{"formula": "free-standing Hf0.5Zr0.5O2 slab (parent phase: polar orthorhombic Pca21, orientation: (010), cation layers: 6)", "case": "polar axis c, Hf and Zr in alternate planes, 2×1 cell, bare, doped with 1 Si for Hf per 53 Å² cell, dopants in the outermost cation layer", "xc": "PBEsol on r2SCAN+rVV10 geometries", "remark": "not checked against measurements", "Si solution energy E_sol (α-cristobalite as source, monoclinic HfO2 as by-product) [eV per Si]": -0.221, "doping-induced change in the vacuum level difference (dopant-side surface minus opposite surface) [eV]": -0.15}
{"formula": "free-standing HfO2 slab (parent phase: polar orthorhombic Pca21, orientation: (100), cation layers: 6)", "case": "polar axis c, 1×2 cell, bare, doped with 1 Si for Hf per 51 Å² cell, dopants in the middle layers", "xc": "LDA on r2SCAN+rVV10 geometries", "remark": "not checked against measurements; includes the doped film's leaving its phase", "Si solution energy E_sol (α-cristobalite as source, monoclinic HfO2 as by-product) [eV per Si]": 0.039}